We ran DFT-PBEsol on Mg5S2Te3 in I-4m2 (+3.6% [110]/[001] shear strain) and found that its strain energy per atom is 2.056 meV atom⁻¹ and its shearing stress is 0.646 GPa.
We ran DFT-r2SCAN on Re4S4Te3Se in R3m ((0001) biaxial strain, ε_∥ = +1%, ε_⊥ = 0) and found that its strain energy per atom is 2.641 meV atom⁻¹ and its ⟨σ_∥⟩ (tension positive) is 1.959 GPa.
When NaCl-type GaN (ε_biax = -3% in the (111) plane) is calculated with TM, the strain energy per atom is 28.10 meV atom⁻¹ and the ⟨σ_∥⟩ (tension positive) is -17.18 GPa.
When Ca6ZrSe8 in Fm-3m (-0.75% biaxial strain in the (001) plane) is calculated with DFT-r2SCAN, the strain energy per atom is 1.103 meV atom⁻¹ and the ⟨σ_∥⟩ (tension positive) is -0.880 GPa.
We ran PET-OMAD-S (machine-learned potential) on Ga5P2As2Sb in R3m ((10-10) biaxial strain, ε_∥ = +1%, ε_⊥ = 0) and found that its strain energy per atom is 2.177 meV atom⁻¹ and its ⟨σ_∥⟩ (tension positive) is 1.511 GPa.
We ran DFT-PBEsol on NaCaLuH6 in P-6 ((0001) biaxial strain, ε_∥ = -1.5%, ε_⊥ = 0) and found that its strain energy per atom is 1.872 meV atom⁻¹ and its ⟨σ_∥⟩ (tension positive) is -1.958 GPa.
When KNa2POS3 in Cm ((001) biaxial strain, ε_∥ = +4.5%, ε_⊥ = 0) is calculated with DFT-r2SCAN, the strain energy per atom is 15.03 meV atom⁻¹ and the ⟨σ_∥⟩ (tension positive) is 2.152 GPa.
We ran DFT-PBEsol on PbCd2ZnSe4 in Pm (-1.2% biaxial strain in the (001) plane) and found that its strain energy per atom is 1.384 meV atom⁻¹ and its ⟨σ_∥⟩ (tension positive) is -0.690 GPa.
When CdCN2 in R-3m (+3.6% [11-20]/[1-100] shear strain) is calculated with PET-OMAD-S (machine-learned potential), the strain energy per atom is 1.477 meV atom⁻¹ and the shearing stress is 1.003 GPa.
We ran DFT-PBEsol on InS in Pnnm (-0.8% biaxial strain in the (001) plane) (remark: doubtful: it relaxed to a cell whose proportions differ from the given one's by over 8%) and found that its strain energy per atom is 1.040 meV atom⁻¹ and its ⟨σ_∥⟩ (tension positive) is -0.792 GPa.
When MgZnO2 in P3m1 (+3% [0001] uniaxial strain) is calculated with rigid-ion Morse (force field), the strain energy per atom is 2.761 meV atom⁻¹ and the uniaxial stress σ (positive in tension) is 2.762 GPa.
When RhPt5 in C2/m (+3.6% strain along the [100] axis, no transverse cell relaxation) is calculated with SevenNet-0 (machine-learned potential), the strain energy per atom is 16.70 meV atom⁻¹ and the uniaxial stress σ (positive in tension) is 9.129 GPa.
We ran DFT-r2SCAN on ScAlN2 in P4/mmm (ε_biax = +0.8% in the (001) plane) and found that its strain energy per atom is 1.660 meV atom⁻¹ and its ⟨σ_∥⟩ (tension positive) is 3.516 GPa.
We ran DFT-r2SCAN on Mg2BeHgZn2Te6 in C2 (+6.75% [100]/[010] shear strain) and found that its strain energy per atom is 10.78 meV atom⁻¹ and its shearing stress is 1.704 GPa.
When Mg4SSe2Te in P-4m2 (-0.8% [110] uniaxial strain) is calculated with PET-OMat-S (machine-learned potential), the strain energy per atom is 0.139 meV atom⁻¹ and the uniaxial stress σ (positive in tension) is -0.213 GPa.
We ran DFT-PBEsol on Ga3AlPAs3 in Pmm2 (ε_biax = +1% in the (001) plane) and found that its strain energy per atom is 1.596 meV atom⁻¹ and its ⟨σ_∥⟩ (tension positive) is 1.146 GPa.
When In2Al3P4Sb in R3m (ε_biax = +2% in the (11-20) plane) is calculated with PET-OMat-S (machine-learned potential), the strain energy per atom is 7.809 meV atom⁻¹ and the ⟨σ_∥⟩ (tension positive) is 2.484 GPa.
When Sr3InO in Pm-3m (ε_biax = +1% in the (001) plane) is calculated with SevenNet-l3i5 (machine-learned potential), the strain energy per atom is 1.155 meV atom⁻¹ and the ⟨σ_∥⟩ (tension positive) is 0.632 GPa.
We ran DFT-r2SCAN on Cu2GaBS4 in I-4 (+4.5% uniaxial strain along [100], other dimensions held) and found that its strain energy per atom is 14.10 meV atom⁻¹ and its uniaxial stress σ (positive in tension) is 5.991 GPa.
We ran SevenNet-l3i5 (machine-learned potential) on MgCd2S2Te in P3m1 (ε_biax = +4.5% in the (0001) plane) and found that its strain energy per atom is 26.14 meV atom⁻¹ and its ⟨σ_∥⟩ (tension positive) is 3.157 GPa.
When Zn3S2Te in I-4m2 ((001) biaxial strain, ε_∥ = +3.6%, ε_⊥ = 0) is calculated with Stillinger-Weber (force field), the strain energy per atom is 36.63 meV atom⁻¹ and the ⟨σ_∥⟩ (tension positive) is 6.438 GPa.
We ran PET-OMat-S (machine-learned potential) on monoclinic NiP2 ((010) biaxial strain, ε_∥ = +3%, ε_⊥ = 0) and found that its strain energy per atom is 21.17 meV atom⁻¹ and its ⟨σ_∥⟩ (tension positive) is 7.081 GPa.
We ran DFT-PBEsol on wurtzite AlP (ε_biax = -1% in the (0001) plane) and found that its strain energy per atom is 2.461 meV atom⁻¹ and its ⟨σ_∥⟩ (tension positive) is -1.941 GPa.
We ran PBEsol+D4 on RbMgH2F in P4/mmm (+1.5% uniaxial strain along [110]) and found that its strain energy per atom is 0.778 meV atom⁻¹ and its uniaxial stress σ (positive in tension) is 1.229 GPa.